Within r²SCAN, an O atom (of a hydroxyl; neighbours In at 2.09 Å (which has 5 O), Zn at 2.09 Å (4 O), In at 2.27 Å (6 O); H at 1.001 Å; 1.0 Å from the defect) at interstitial H (charge +1; as a hydroxyl; nearest metals In at 2.4 Å, In at 2.7 Å, Zn at 2.8 Å, Ga at 2.8 Å and In at 2.9 Å) in amorphous InGaZnO4 (remark: not checked against measurements; a learned potential made the glass; without the cell's charged background, about 0.2 eV higher per unit of positive charge; with the core hole its sign may differ) is found to have an initial-state O 1s binding-energy shift (relative to its element's mean in the defect-free film) of 0.99 eV and an initial-state O 1s binding-energy shift (relative to the same atom without the defect) of 1.60 eV.